First-principles data

Calculations on CoZnCsH₆ (P312) with DFT-PBEsol yield a bulk elastic modulus of 39 GPa.